HgZn$_4$SeTe$_4$ [#8], +0.75% equibiaxial strain in (001) | HSE | lattice constant a 22.75 Å | lattice constant b 4.369 Å | lattice constant c 6.076 Å | density 6.003 g/cm³ | mean distance to the nearest neighbour 2.614 Å | shortest distance from Te to its first shell of neighbours 2.652 Å
Cu5InGe [P4/mmm] | LDA (remark: doubtful: it includes the strain energy of another functional's geometry) | energy of formation 0.1 eV per atom
KHClI [#6] | DD-r2SCANH | calculated smallest direct gap 6.899 eV
LaCuSi3 [Fmm2] | HSE | volume 18 Å³ per atom
MoNb$_6$In [#200] | SevenNet-0 (machine-learned potential) | bulk modulus 158 GPa
SrMgCuSi2 [I-4m2] | GGA-PBEsol (remark: without LO-TO splitting) | top optical phonon 399 cm⁻¹
BeCd3Se4 [P-43m] | PBEsol+D3(BJ) | energy of formation -0.5 eV per atom
Mg$_3$ZnSeTe$_3$ [#8], -0.75% equibiaxial strain in (100) | PET-OMAD-S (machine-learned potential) | energy relative to the unstrained cell 0.731 meV/atom | mean in-plane stress, positive in tension -0.532 GPa
Al$_4$CO$_4$ [#36], uniaxial strain ε = -2% along [010] | DD-RSH-CAM | calculated band gap 6.6 eV
ScPtCoIn [F-43m] | rSCAN | net moment 0.3 μB per atom
ZrPdGe [#216], with the lattice vectors of TiPdGe | PBE0 | calculated band gap 1.7 eV
V$_6$InSb [#200] | HSE | volume 15 Å³ per atom
trigonal AgC$_2$N$_3$ | HSE | calculated band gap 4.5 eV
ZnIn$_2$SiN$_4$ [#121] | GGA-PBEsol | volume 13 Å³ per atom
W2Si3C5 [P3m1] | SCAN | density of states within about 0.2 eV of the Fermi level 0.335 states/eV per atom
KCsS [P63/mmc] | HSE | energy of formation -0.9 eV per atom